Q: What does DFT-r2SCAN give for bismuth on the tellurium site (Bi_Te) (next to 4 Ag and 2 Sb) in Ag3SbTe4 (C2/m) (1 of 12 replaced)?
A: The substitution energy is 0.5 eV.